SrSc<sub>15</sub>Ge<sub>32</sub> (space group #8) was studied in DFT (r2SCAN), where its computed E<sub>g</sub> equals 0.0 eV.
Na<sub>2</sub>Pb<sub>3</sub>S<sub>4</sub> (space group #12) was studied in hybrid DFT (HSE06), where its computed E<sub>g</sub> equals 2.1 eV.